NbYMg₂O₆ (space group R3, no. 146); SevenNet-0 (machine-learned potential); average volume per atom 12.1 A^3/atom
ordered SrS₀.₇₅Se₀.₂₅ (space group Pm3̄m, no. 221); PET-OMAD-S (machine-learned potential); K_0 48 GPa